Q: What does DFT (PBE) give for Cs2Pd3Se4 [Fmmm]?
A: The ΔE_f is -0.76 eV atom⁻¹.

Task: estimate the MACE-MPA-0 (machine-learned potential) result for CeRuPO(100) [P4/nmm] (8.0-Å-thick slab).
Answer: surface energy 1.43 J m⁻²

Task: estimate the PBE+D3(BJ) result for WMoTe4 [Cm].
Answer: ΔE_f -0.16 eV atom⁻¹

Task: estimate the DFT-LDA result for a neutral S vacancy in Hf2CS [R-3m] (28-atom cell).
Answer: electronic DOS in a window of about ±0.4 eV centered on the Fermi energy 0.320 states/eV per atom

Q: What does rev-vdW-DF2 give for epsilon-iron monosilicide(001) [P2_13] (4.5-Å-thick slab) (remark: doubtful)?
A: The electron affinity χ is 4.77 eV.

Task: estimate the rev-vdW-DF2 result for indium replacing germanium (site 2 of 2) in Ge2SbAsTe5 [P3m1] (1 of 8 replaced) (remark: doubtful).
Answer: substitution energy -0.33 eV

Q: What does MACE-MPA-0+D3(BJ) (machine-learned potential) give for LaBiScAlO6 [R3]?
A: The elastic modulus C44 is 79.72 GPa, the highest Gamma-point phonon wavenumber of the calculated cell is 698.6 1/cm and the mixing enthalpy with respect to R3 Bi2ScAlO6 and R3 La2ScAlO6 is 9.499 meV/atom.

As measured, CaZnC2O6 (R-3) has a density of 3.445 g/cm³ (minrecordite, calculated from measured cell, X-ray density) and a = 4.818, c = 16.029 Å (minrecordite).
Q: What does DFT (PBEsol) give for CaZnC2O6 [R-3]?
A: The theoretical density is 3.505 g/cm³, the avg. NN distance r_NN is 1.481 angstrom, the a-axis lattice constant is 4.821 angstrom, the unit-cell parameter c is 15.92 angstrom, the average nearest-neighbor distance around Ca (CN = 6) is 2.354 angstrom and the average nearest-neighbor distance around Zn (CN = 6) is 2.100 angstrom.